Calculated properties

Task: estimate the HSE06 with spin-orbit coupling where it matters, at 300 K result for α-germanium selenide.
Answer: density-of-states mass of the electrons in HSE06 0.74 mₑ

Q: What does r2SCAN give for tetragonal HfTa₇Ge₈As₇Se (#99)?
A: The shear modulus is 99 GPa and the Young's modulus is 244 GPa.

Q: What does HSE06 give for orthorhombic ZnTaNbO₆ (#60)?
A: The volume is 11.3 Å³ per atom.

Task: estimate the a learned potential, harmonic, on a structure that the potential relaxed and DFT didn't result for cubic Na₆Fe₃(PO₄)₄ (#220) (element: Na).
Answer: lowest optical phonon at Γ (negative if imaginary) by a learned potential 51 cm⁻¹, highest phonon at Γ without the LO shift by a learned potential 1145 cm⁻¹, lowest phonon among the waves that double the cell (negative if imaginary) by a learned potential 47 cm⁻¹, most imaginary phonon (negative, or 0 if there is none) by a learned potential 0 cm⁻¹, top of the phonon spectrum by a learned potential 1147 cm⁻¹ and mean phonon frequency by a learned potential 426 cm⁻¹

Q: What does r2SCAN give for MgSn2S4 (Fd-3m)?
A: The density is 3.91 g/cm³, the energy above competing phases is 151 meV/atom, the cohesive energy is 3.54 eV/atom and the states at Fermi level is 0.64 per eV per atom.

Task: estimate the r2SCAN result for Ac2CuSbTe2Se3 (Pnma).
Answer: energy of formation -1.30 eV per atom

Q: What does r2SCAN give for tetragonal Li₄MgZr₁₅N₂₀ (#83)?
A: The energy of formation is -1.76 eV per atom.

Q: What does r²SCAN+rVV10 give for rhombohedral Na₃BiSe₃ (#161)?
A: The net moment is 0.00 μB per atom.

Task: estimate the r²SCAN+rVV10 result for Cs2Pt3Se4 (Fmmm).
Answer: lattice thermal conductivity in its best direction at 300 K by the Boltzmann equation in r2SCAN 2.89 W/(m K)

Task: estimate the r²SCAN+rVV10 result for the (130) facet of monoclinic Cu₂ZnGaSi₂P₃S₃ (#3) (remark: may be polar).
Answer: surface energy 1.00 J/m²

Task: estimate the r²SCAN, with independent particles result for trigonal Re₃Ru₂OsB₉ (#156).
Answer: film's extinction coefficient k at 248 nm 2.32 and film's refractive index n at 248 nm 3.05

Task: estimate the Boltzmann equation in r²SCAN+U, with H's mass set to 16 result for MoO(OH) (Pmn21) (temperature: 300, mass of: H, mass: 16.0) (remark: without scattering by spins).
Answer: mean lattice thermal conductivity at 300 K by the Boltzmann equation in r2SCAN+U, with one element's mass changed 26.65 W/(m K), lattice thermal conductivity in its best direction at 300 K by the Boltzmann equation in r2SCAN+U, with one element's mass changed 28.46 W/(m K), lattice thermal conductivity in its worst direction at 300 K by the Boltzmann equation in r2SCAN+U, with one element's mass changed 25.11 W/(m K), ratio of the best direction's lattice thermal conductivity to the worst's at 300 K by the Boltzmann equation in r2SCAN+U, with one element's mass changed 1.13, mean lattice thermal conductivity with one isotope of each element at 300 K by the Boltzmann equation in r2SCAN+U, with one element's mass changed 27.84 W/(m K) and lattice thermal conductivity along a at 300 K by the Boltzmann equation in r2SCAN+U, with one element's mass changed 26.37 W/(m K)

Q: What does the Boltzmann equation for a metal (r²SCAN, scaled by Ziman's formula, with PBEsol's spin-orbit correction) give for rock-salt ThN (Fm-3m) (spin-orbit: if heavy)?
A: The phonon-limited resistivity at 77 K by Ziman's formula in r2SCAN, with any correction for spin-orbit coupling is 2.69 μΩ cm.

Task: estimate the an optimally tuned hybrid (PBE-based) result for tetragonal LaAgOTe (#129).
Answer: tuned share of exact exchange at short range 28.6 % and spread of the Wannier function that it's tuned on 3.30 Å²

Q: What does the bands' velocities (r²SCAN, with PBEsol's spin-orbit correction) give for rhombohedral Li₃Pt₄Ge (#166) (spin-orbit: if heavy)?
A: The plasma energy in r2SCAN, with any correction for spin-orbit coupling is 5.17 eV.

Q: What does HSE06 give for orthorhombic LiIn₄P₃TeS (#44)?
A: The calculated least direct gap is 1.17 eV.